Simulation summary

Within HSE06, the (0001) facet of trigonal Ag3AuPt2 in P-3m1, No. 164 (7.1 Å film) (remark: doubtful: it includes the strain energy of another functional's geometry) is found to have a surface energy of 0.92 J/m². Within WC, the (110) surface of Ti2InAl in P4/mmm (4.1 Å film) (remark: doubtful: it includes the strain energy of another functional's geometry) is found to have a surface energy of 1.64 J/m². The (010) facet of orthorhombic Al4AuPtBa2 in Amm2, No. 38 (4.3 Å film) was studied in r2SCAN, where its surface energy equals 1.10 J/m². Within r2SCAN, the (010) surface of Fe3B in Pnma (13.0 Å film) (remark: doubtful) is found to have a surface energy of 2.98 J/m². The (010) facet of monoclinic RbGeF2Cl in P2_1/m, No. 11 (9.0 Å film) was studied in r2SCAN-L (remark: doubtful: it includes the strain energy of another functional's geometry), where its surface energy equals 0.16 J/m². The (001) facet of orthorhombic HfAs in Cmcm, No. 63 (17.5 Å film) was studied in PBEsol, where its surface energy equals 1.96 J/m². The (11-20) facet of trigonal GaInTe in P3m1, No. 156 (6.2 Å film) was studied in r2SCAN, where its surface energy equals 0.25 J/m². Within HSE06, the (10-10) facet of hexagonal PdRhAs in P-62m, No. 189 (16.7 Å film) (remark: doubtful: it includes the strain energy of another functional's geometry) is found to have a surface energy of 1.50 J/m². The (100) surface of AgVF6 in C2/m (7.8 Å film) was studied in PBEsol, where its surface energy equals 0.08 J/m². The (110) facet of tetragonal Mo3W5 in P4/mmm, No. 123 (6.7 Å film) was studied in WC (remark: doubtful: it includes the strain energy of another functional's geometry), where its surface energy equals 3.62 J/m². The (001) surface of MoSi2 in Pnma (12.5 Å film) was studied in r2SCAN, where its surface energy equals 2.77 J/m². The (001) surface of Pt8In in I4/mmm (5.9 Å film) was studied in mBEEF (remark: doubtful: it includes the strain energy of another functional's geometry), where its surface energy equals 1.85 J/m². Within MS0, the (100) facet of tetragonal SnAg3 in I4/mmm, No. 139 (8.4 Å film) (remark: doubtful: it includes the strain energy of another functional's geometry) is found to have a surface energy of 0.85 J/m². The (10-10) facet of trigonal Al4Fe3Mn2 in P-3m1, No. 164 (10.6 Å film) was studied in PBEsol, where its surface energy equals 2.46 J/m². Within PET-OMAD-S (machine-learned potential), the (001) facet of tetragonal Pt2Ru in I4/mmm, No. 139 (17.5 Å film) is found to have a surface energy of 1.76 J/m². Within SevenNet-0 (machine-learned potential), the (010) facet of monoclinic TiPbO3 in C2/m, No. 12 (7.6 Å film) is found to have a surface energy of 0.37 J/m². The (101) facet of tetragonal Ti4GeSi in P4/mcc, No. 124 (5.8 Å film) was studied in PBEsol, where its surface energy equals 2.21 J/m². The (11-20) facet of hexagonal AuNb4SiC2 in P-6m2, No. 187 (6.3 Å film) was studied in HSEsol (remark: doubtful: it includes the strain energy of another functional's geometry), where its surface energy equals 2.66 J/m². Within HSE06, the (11-20) facet of trigonal TaWVC3 in P3m1, No. 156 (4.6 Å film) (remark: doubtful: it includes the strain energy of another functional's geometry) is found to have a surface energy of 3.15 J/m². Within AM05, the (110) facet of cubic RhYSb in F-43m, No. 216 (9.1 Å film) (remark: doubtful: it includes the strain energy of another functional's geometry) is found to have a surface energy of 1.19 J/m². The (001) facet of tetragonal NiIr2O6 in P4_2/mnm, No. 136 (13.9 Å film) was studied in LDA (remark: doubtful: it includes the strain energy of another functional's geometry), where its surface energy equals 3.68 J/m². The (010) surface of Sr2SiO4 in P21/m (14.2 Å film) was studied in HSE06, where its surface energy equals 0.63 J/m². Within LDA, the (110) facet of tetragonal PtTa in P4/nmm, No. 129 (9.4 Å film) (remark: doubtful: it includes the strain energy of another functional's geometry) is found to have a surface energy of 2.57 J/m². The (100) facet of monoclinic FeSc5 in C2/m, No. 12 (20.4 Å film) was studied in PBEsol, where its surface energy equals 1.11 J/m².